According to DFT-r2SCAN, an In atom (bonded to 5 O; 3.99 Å from the defect) at two interstitial H from a split H2 (charge 0; as one H on metal and a hydroxyl; the metals nearest to either H are Zn at 1.7 Å, In at 2.1 Å, In at 2.6 Å, In at 2.8 Å and In at 2.9 Å) in a-In-Zn-O (cation ratio In:Zn = 2:1) (remark: not checked against measurements; a learned potential made the glass; with the core hole its sign may differ) has an initial-state In 1s core-level shift (CLS) from the mean In binding energy in the defect-free film of -0.08 eV and an initial-state indium 1s core-electron binding energy minus that of the same atom without the defect of 0.05 eV.
At the DFT-r2SCAN level, an In atom (bonded to 5 O and 1 H; to 6 O without the defect; 2.30 Å from the defect) at an O vacancy holding one H (charge -1; as H on metal; the missing O was bonded to 2 In and 2 Ga; nearest metals Ga at 1.8 Å, In at 2.3 Å, In at 2.6 Å, Ga at 3.4 Å and Ga at 3.5 Å) in a-In-Ga-O (cation ratio In:Ga = 3:1) (remark: not checked against measurements; a learned potential made the glass; the structure isn't a minimum in HSE06; it may ionize in a larger cell; metals trap two of the electrons, and in HSE06 such forms are almost never as stable as charge +1; includes a lasting rearrangement of the glass; without the cell's charged background, about 0.2 eV higher per unit of positive charge; with the core hole its sign may differ) shows an initial-state In 1s core-level shift (CLS) from the mean In binding energy in the defect-free film of 0.04 eV and an initial-state indium 1s core-electron binding energy minus that of the same atom without the defect of 0.27 eV.
According to DFT-r2SCAN, an In atom (bonded to 5 O; 2.57 Å from the defect) at interstitial H (charge -1; as a hydroxyl; nearest metals Zn at 2.6 Å, Zn at 2.6 Å, In at 2.6 Å, In at 2.6 Å and Ga at 2.7 Å) in amorphous In-Ga-Zn-O (In:Ga:Zn = 5:1:3) (remark: not checked against measurements; a learned potential made the glass; metals trap two of the electrons, and in HSE06 such forms are almost never as stable as charge +1; includes a lasting rearrangement of the glass; without the cell's charged background, about 0.2 eV higher per unit of positive charge; with the core hole its sign may differ) has an initial-state In 1s core-level shift (CLS) from the mean In binding energy in the defect-free film of 0.06 eV and an initial-state indium 1s core-electron binding energy minus that of the same atom without the defect of 0.20 eV.
According to DFT-r2SCAN, an In atom (bonded to 6 O and 1 H; to 6 O without the defect; 2.28 Å from the defect) at an O vacancy holding two H (charge 0; as two H on metals; the missing O was bonded to 2 In and 1 Zn; nearest metals Zn at 1.9 Å, In at 2.2 Å, In at 2.4 Å, Zn at 3.2 Å and In at 3.4 Å) in a-In-Zn-O (cation ratio In:Zn = 5:1) (remark: not checked against measurements; a learned potential made the glass; the structure isn't a minimum in HSE06; with the core hole its sign may differ) has an initial-state In 1s core-level shift (CLS) from the mean In binding energy in the defect-free film of 0.07 eV and an initial-state indium 1s core-electron binding energy minus that of the same atom without the defect of 0.20 eV.